DFT results

With HSE06 on r²SCAN geometries, we obtain for an In atom (bonded to 6 O; 3.87 Å from the defect) at an O vacancy (charge +2; the missing O was bonded to 3 In; nearest metals In at 1.9 Å, In at 2.0 Å, In at 2.2 Å, In at 3.7 Å and In at 3.9 Å) in amorphous In-Zn oxide (In:Zn = 5:1) (remark: such values missed their lab check, which had only other elements; a learned potential made the glass) a quadrupole coupling C_Q of ¹¹⁵In of -275 MHz.
With r²SCAN with semicore states, we obtain for an In atom (bonded to 6 O at 2.03 to 2.54 Å) in amorphous In-Ga-Zn-O (In:Ga:Zn = 3:2:1) (quenched sample no. 7, free of defects) (remark: such values missed their lab check, which had only other elements; a learned potential made the glass; the sign means little, as η is near 1) a quadrupole coupling C_Q of ¹¹⁵In of 197 MHz.
Calculations on an In atom (bonded to 6 O; 3.09 Å from the defect) at interstitial H (charge +1; as a hydroxyl; nearest metals Ga at 2.4 Å, In at 2.6 Å, In at 2.7 Å, In at 2.9 Å and In at 3.1 Å) in a-In-Ga-O (cation ratio In:Ga = 3:1) with r2SCAN (remark: such values missed their lab check, which had only other elements; a learned potential made the glass) yield a quadrupole coupling C_Q of ¹¹⁵In of -164 MHz and a field-gradient asymmetry η of 0.64.
Calculations on an In atom (bonded to 5 O; 3.91 Å from the defect) at two interstitial H from a split H2 (charge 0; as one H on metal and a hydroxyl; the metals nearest to either H are Zn at 1.7 Å, In at 2.1 Å, In at 2.6 Å, In at 2.8 Å and In at 2.9 Å) in a-In-Zn-O (cation ratio In:Zn = 2:1) with LAK on r²SCAN geometries (remark: such values missed their lab check, which had only other elements; a learned potential made the glass; the sign means little, as η is near 1) yield a quadrupole coupling C_Q of ¹¹⁵In of 169 MHz.